1. Ba2CuO3 (#71), substitutional niobium impurity at the copper site, substitution level 1/5: hybrid DFT (HSE06) substitutional energy -4.37 eV
2. Sc8As4S3 (C2/m), W substituting for Sc (next to 2 As and 3 S), 1 in 16: PET-MAD-S 1.6 (machine-learned potential) substitutional energy 4.60 eV
3. Y3Tl (#166), substitutional mercury impurity at the thallium site, doped at 1 in 9, biaxially strained by +0.75% in the (111) plane: DFT-PBEsol substitutional energy 0.08 eV
4. AuAg2GeSe4 (I-4), Sb substituting for Ag (site 2 of 2), 1 in 8: DFT (r2SCAN) substitutional energy -0.26 eV
5. Ag7Al3 (#6), substitutional cadmium impurity at the silver site (site 3 of 7), substitution level 1/28: DFT-PBEsol substitutional energy -0.04 eV
6. MgBeCd2Te4 (#1), substitutional arsenic impurity at the tellurium site (site 1 of 4), substitution level 1/16: MACE-MPA-0 (machine-learned potential) substitutional energy 0.89 eV
7. alpha-nickel molybdate, substitutional aluminum impurity at the nickel site (site 1 of 2), substitution level 1/4: DFT-PBEsol substitutional energy -4.91 eV
8. MnAl6 (#63), substitutional germanium impurity at the manganese site, substitution level 1/6: PET-OMat-S (machine-learned potential) substitutional energy 2.55 eV
9. Cu2Te2O5Cl2 (#81), substitutional sulfur impurity at the chlorine site, substitution level 1/8: DFT-PBEsol (remark: not the ground state) substitutional energy 2.00 eV
10. stannite Cu2CdSnSe4 (I-42m), N substituting for Se, 1 in 16: DFT (LDA) (remark: doubtful: it includes the strain energy of another functional's geometry) substitutional energy 1.36 eV
11. NaTlCdTe2 (#12), substitutional lithium impurity at the cadmium site, substitution level 1/6: hybrid DFT (HSE06) (remark: doubtful: it includes the strain energy of another functional's geometry) substitutional energy 0.04 eV
12. Mn2TiSe4 (#1), substitutional antimony impurity at the selenium site (next to 3 Mn and 1 Ti), substitution level 1/20: DFT-PBEsol substitutional energy 1.41 eV